the reaction Rh(CH2CHCHCH2)(Cp)* → Rh(CH2CHCCH2)(Cp)* + H* on Rh(111) precovered with 5.7 NH per nm², 1.57 nm² cell / RPBE//rev-vdW-DF2 (remark: an adsorbate's ring lies on the surface, and has nearly left its metal; an adsorbed state may be short-lived; the reactant is unbound in this method, so this means little) / forward barrier E_a,fwd, referenced to the adsorbed reactant 1.53 eV
Mo(C₆H₆)₂* dissociation into Mo(C₆H₆)* and C₆H₆* on Mo(110) with 9.1 preadsorbed NH per nm², cell cross-section 1.75 nm^2 / optB88-vdW//rev-vdW-DF2 (remark: the same calculation in rev-vdW-DF2 missed its lab check on clean surfaces' barriers; the layer rearranges into a higher form than its reference, and a lower one may exist; the layer has a lower arrangement that the search missed; the barrier may be too high, as the path starts above the reactants' lowest state; the saddle has no imaginary mode on a rigid slab; DFT didn't follow the whole path) / forward barrier E_a,fwd, referenced to the adsorbed reactant 1.06 eV
reaction Ir(cod)(Cp)* → Ir(cyclo[CCHCHCHCH])(cod)* + H* on Ir(211) precovered with 5.5 H per nm², 1.82 nm² cell, cod: 1,5-cyclooctadiene / optB88-vdW//rev-vdW-DF2 (remark: the same calculation in rev-vdW-DF2 missed its lab check on clean surfaces' barriers; an adsorbate's ring lies on the surface, and has nearly left its metal; the barrier may be far too high, as the path may not begin at the reactant's lowest pose) / forward barrier E_a,fwd, referenced to the adsorbed reactant 0.66 eV
the reaction Ru(Me-amd)2(CO)2* → Ru(CH3NC(CH3)NCH2)(Me-amd)(CO)2* + H* on Ru(0001) precovered with 23.9 B per nm², 1.59 nm² cell, Me-amd: N,N'-dimethylacetamidinate / optB88-vdW//rev-vdW-DF2 (remark: the same calculation in rev-vdW-DF2 missed its lab check on clean surfaces' barriers; the surface itself rearranges; the saddle has no imaginary mode on a rigid slab; the search may have missed a lower arrangement of the layer) / forward barrier E_a,fwd, referenced to the adsorbed reactant 0.89 eV
the reaction CH3CH(CH3)CH3* → CH3CH(CH2)CH3* + H* on Al-terminated NiAl(100) / optB88-vdW//rev-vdW-DF2 (remark: the same calculation in rev-vdW-DF2 missed its lab check) / forward barrier E_a,fwd, referenced to the adsorbed reactant 1.06 eV / TS energy vs. gas-phase reactant 0.61 eV